DFT results

- V<sub>2</sub>TiSiC<sub>4</sub> in No. 156, under uniaxial strain of +2.25% in the [0001] direction: DFT (r2SCAN) (remark: without LO-TO splitting) highest optical phonon frequency at Γ 726 cm-1
- AlSe in No. 166: rVV10 (remark: without LO-TO splitting) highest optical phonon frequency at Γ 442 cm-1
- ZnWO<sub>4</sub> in No. 13: DFT (PBEsol) (remark: without LO-TO splitting) highest optical phonon frequency at Γ 880 cm-1; vs measured: highest zone-centre phonon = 906.9 cm⁻¹ (wolframite, 298 K, highest Raman-active mode, Ag; infrared modes not listed, Raman spectroscopy)
- HfAu2 in P6/mmm: N12 (remark: without LO-TO splitting) highest optical phonon frequency at Γ 167 cm-1
- Ag<sub>4</sub>Zn in No. 71: hybrid DFT (HSE06) (remark: without LO-TO splitting) highest optical phonon frequency at Γ 151 cm-1
- In<sub>2</sub>Al<sub>2</sub>As<sub>3</sub>Sb in No. 160: PET-MAD-S 1.6 (machine-learned potential) (remark: without LO-TO splitting) highest optical phonon frequency at Γ 372 cm-1
- Mg3Y6Al2In in Immm, +4.5% shear strain between [010] and [001]: DFT (PBEsol) (remark: without LO-TO splitting) highest optical phonon frequency at Γ 255 cm-1
- Lu<sub>2</sub>Si<sub>2</sub>O<sub>7</sub> in No. 14: DFT (r2SCAN) (remark: without LO-TO splitting) highest optical phonon frequency at Γ 1151 cm-1
- FePb in No. 191: MACE-MPA-0 (machine-learned potential) (remark: without LO-TO splitting) highest optical phonon frequency at Γ 180 cm-1
- BiSAt in No. 11, +4.5% strain along [100], no Poisson relaxation: rVV10 (remark: without LO-TO splitting) highest optical phonon frequency at Γ 230 cm-1
- ScGaAl<sub>2</sub>N<sub>4</sub> in No. 65: hybrid DFT (HSE06) (remark: without LO-TO splitting) highest optical phonon frequency at Γ 772 cm-1
- K<sub>3</sub>F<sub>2</sub>Br in No. 71, +4.5% strain along [100], no Poisson relaxation: DFT (r2SCAN) (remark: without LO-TO splitting) highest optical phonon frequency at Γ 220 cm-1